First-principles data

| crystal | functional | remark | clamped-ion inverse interface capacitance [m²/F] | interface contribution to EOT (frozen ions) [angstrom] |
|---|---|---|---|---|
| Zr₃GeO₈(001) (I4̄2m) on Mo(100) (Im3̄m) | r²SCAN+rVV10 | an idealized interface; this method failed its lab check | -1.7 | -0.6 |
| MgAl₂O₄(100) (Fd3̄m) on TiN(100) (Fm3̄m) | r²SCAN+rVV10 | an idealized interface; this method failed its lab check | 1.5 | 0.5 |